compound; space group; system; functional; result
Ga6La2Sr; P6/mmm, No. 191; (10-12)-oriented surface; DFT (r2SCAN); surface energy σ 1.14 J/m2
IrNiTb2; P21/m, No. 11; -; DFT (r2SCAN); "ρ_calc 11.39 g/cc; signed distance to the hull of all other phases (positive above) 14 meV/atom; density of states at the Fermi level 0.50 per eV per atom"
Ge3As2O9; P63/m, No. 176; -; r2SCAN+rVV10, harmonic; "min ω_opt(Γ) (r2SCAN, < 0 if imaginary) 48 cm⁻¹; highest zone-centre mode frequency from r²SCAN, neglecting LO–TO splitting 933 cm⁻¹; minimum r2SCAN phonon frequency at cell-doubling zone-boundary points (negative if imaginary) -28 cm⁻¹; r2SCAN most negative phonon frequency (0 if no imaginary modes) -28 cm⁻¹; max. phonon freq. (r2SCAN) 953 cm⁻¹"
Pb2B2O5; P1; (010) surface; r2SCAN+rVV10; surface energy σ 0.65 J/m2